Simulation summary

Formula & Symmetry & Case & Method & Remark & Result \\
\hline
hexagonal La2O3 & P-3m1 & complex of a H interstitial defect and Hf replacing La, charge +2, C1 symmetry, further mode above the host's phonon bands: the highest of 2, largest on an O with 1 Hf, 3 La and 4 O as neighbours & DFT-r2SCAN & - & harm. freq. 666 cm^-1 \\
pristine molybdenum (110) surface & - & one impact of a neutral 25 eV Cl atom, normal incidence, aimed 0.1 Å from the topmost Mo atom, impact parameters 0.10 Å to top-layer Mo and 1.47 Å to Mo lying 2.1 Å below the top, slab temperature 0 K, depth measured from the topmost host atom (negative above it) & r2SCAN molecular dynamics & one trajectory, not a mean & substrate kinetic energy Ek at 0.7 fs 0.00 eV; substrate kinetic energy Ek at 5.9 fs 0.00 eV; substrate kinetic energy Ek at 11 fs 0.01 eV; substrate kinetic energy Ek at 16.2 fs 0.17 eV; substrate kinetic energy Ek at 20.4 fs 5.88 eV; substrate kinetic energy Ek at 28.6 fs 18.56 eV \\
monoclinic Ga2O3 & - & complex of Sn replacing Ga and N replacing O, most stable configuration of each charge state & DFT-HSE06 & the supercell may bias an open shell's anisotropy; its two charges lie on unlike sites or axes; not checked against measurements & (+1/0) charge transition level above the VBM at -1.5% hydrostatic volume change 1.729 eV; (+1/0) charge transition level above the VBM at +1.5% hydrostatic volume change 1.710 eV; (+1/0) charge transition level above the VBM at -2% biaxial strain in the (001) plane 1.701 eV; (+1/0) charge transition level above the VBM at +2% biaxial strain in the (001) plane 1.670 eV; defect level E(+1/0) − Ev, uniaxially stressed along [100] to -1% strain 1.723 eV; defect level E(+1/0) − Ev, uniaxially stressed along [100] to +1% strain 1.714 eV \\
α-Al2O3 & R-3c & complex of a H interstitial defect and Zr replacing Al, most stable configuration of each charge state & DD-r2SCAN & the pair may not be bound; not checked against measurements & relaxation volume in charge state +2 with the Fermi level at the valence band maximum 16.4 Å3; Ω_rel for q = +2 with EF at the conduction-band minimum 32.5 Å3; dE_f/dε_∥ ((001) biaxial strain, tension positive, charge state +2, EF = E_VBM) -170 meV/%; lowest slope of formation energy vs. tensile strain among defect orientations, uniaxial stress along [100], charge +2, Fermi level at the valence band maximum -89 meV/%; maximum strain derivative of the defect formation energy over orientations, uniaxial tension along [100], charge state +2, Fermi level at the VBM -8 meV/% \\
amorphous gallium-zinc oxide (1:5 Ga:Zn) & - & O atom (bonded to 1 Ga and 2 Zn; 3.72 Å from the defect) at an O vacancy (charge +2; the missing O was bonded to 1 Ga and 3 Zn; nearest metals Zn at 2.0 Å, Zn at 2.4 Å, Zn at 2.6 Å, Ga at 2.6 Å and Zn at 3.0 Å) & DFT-r2SCAN & such values missed their lab check; a learned potential made the glass & ¹⁷O quadrupole coupling constant (C_Q) 3.56 MHz; quadrupolar asymmetry 0.40 \\
gaseous GaF3(py) & - & name: trifluoro(pyridine)gallium & G0W0@ωB97X-D3(BJ)//ωB97X-D3(BJ) & not checked against measurements & binding energy of occupied level 8, counted from the highest, with levels of like energy grouped 14.6 eV; binding energy of occupied level 9, counted from the highest, with levels of like energy grouped 15.5 eV; binding energy of occupied level 10, counted from the highest, with levels of like energy grouped 15.6 eV; binding energy of occupied level 11, counted from the highest, with levels of like energy grouped 16.4 eV; binding energy of occupied level 12, counted from the highest, with levels of like energy grouped 16.9 eV; binding energy of occupied level 13, counted from the highest, with levels of like energy grouped 17.6 eV \\
amorphous In-Ga-Zn oxide (In:Ga:Zn = 2:1:2) & - & O atom (bonded to 2 In, 1 Ga and 1 Zn; 3.95 Å from the defect) at an O vacancy (charge +2; the missing O was bonded to 1 In, 1 Ga and 1 Zn; nearest metals Zn at 2.7 Å, Zn at 2.7 Å, Ga at 2.8 Å, In at 3.1 Å and Ga at 3.6 Å) & HSE06 on r2SCAN geometries & such values missed their lab check; a learned potential made the glass; includes a lasting rearrangement of the glass & ¹⁷O quadrupole coupling constant (C_Q) -2.19 MHz \\
a free-standing (11-20) film of 10 cation layers cut from wurtzite (P63mc) ZnO & - & with 1 × (O replaced by 2 Cl) on each face per 29 Å² cell & r2SCAN+rVV10 & not checked against measurements; rough & triplet energy relative to the singlet 2.9 eV \\